compound & symmetry & functional & range-separation parameter μ [Å⁻¹] \\
\hline
Ba$_{4}$BiAuGa$_{6}$Se$_{10}$S$_{6}$ & #6 & a fit to the RPA's screening (on r2SCAN's bands) & 1.16 \\
PbSnF$_{4}$ & #123 & a fit to the RPA's screening (on r2SCAN's bands) & 1.28 \\
AlP & #203 & a fit to the RPA's screening (on r2SCAN's bands) & 0.98 \\
LiBiS$_{2}$ & #166 & a fit to the RPA's screening (on r2SCAN's bands) & 1.22 \\
SiTe2 & R3 & a fit to the RPA's screening (on r2SCAN's bands) & 1.10 \\
KNaHfGeO$_{5}$ & #4 & a fit to the RPA's screening (on r2SCAN's bands) & 1.36 \\
LaWB4 & Pbam & a fit to the RPA's screening (on r2SCAN's bands) & 1.46 \\
Be$_{3}$ZnPo$_{4}$ & #156 & a fit to the RPA's screening (on r2SCAN's bands) & 1.17 \\
Ba$_{8}$O(O$_{2}$)$_{7}$ & #129 & a fit to the RPA's screening (on r2SCAN's bands) & 1.37 \\
LuCuSe$_{2}$ & #156 & a fit to the RPA's screening (on r2SCAN's bands) & 1.28 \\
chalcopyrite CdSiAs2 & I-42d & a fit to the RPA's screening (on r2SCAN's bands) & 1.20 \\
Ca$_{3}$BiI$_{3}$ & #47 & a fit to the RPA's screening (on r2SCAN's bands) & 1.14 \\
ZnBeO$_{2}$ & #33 & a fit to the RPA's screening (on r2SCAN's bands) & 1.49 \\
BaSrCaH$_{4}$Cl$_{2}$ & #107 & a fit to the RPA's screening (on r2SCAN's bands) & 1.26 \\
chalcopyrite MgSnAs$_{2}$ & - & a fit to the RPA's screening (on r2SCAN's bands) & 1.13 \\
MgGeP$_{2}$ & #122 & a fit to the RPA's screening (on r2SCAN's bands) & 1.19 \\